Simulation summary

Calculations on cubic HfO₂ (Fm3̄m, #225) (under 9 GPa) with r²SCAN yield a hole mass (harmonic mean over directions) of 0.704 m_e.
With GGA-PBEsol, we obtain for AlGaB2N4 (P-42m) (remark: doubtful) a hole mass (harmonic mean over directions) of 0.649 m_e.